Task: estimate the r²SCAN+rVV10 result for Mn3Te8 in R-3.
Answer: site moments (Mn) 4.25 μB

Task: estimate the r²SCAN result for Cu2NpO4 in #12.
Answer: site moments (Cu) -0.14 μB and site moments (Np) 1.26 μB

Q: What does r²SCAN+U give for Cs3K2PuF9 in P-3m1?
A: The site moments (Pu) is 3.50 μB.

Task: estimate the r²SCAN result for NiPd6Cu in #12.
Answer: site moments (Ni) 1.21 μB and site moments (Cu) 0.03 μB

Q: What does r²SCAN+rVV10 give for Na3AmBr6 in R3?
A: The site moments (Am) is 5.85 μB.

Q: What does r²SCAN give for TiNi8 in #139?
A: The site moments (Ti) is -0.24 μB.

Q: What does r²SCAN+U give for K2NpO2Cl4 in #12?
A: The site moments (Np) is 0.81 μB and the site moments (O) is -0.04 μB.

Task: estimate the r²SCAN result for Fe5NiPt2 in #55.
Answer: site moments (Ni) 0.82 μB and site moments (Pt) 0.38 μB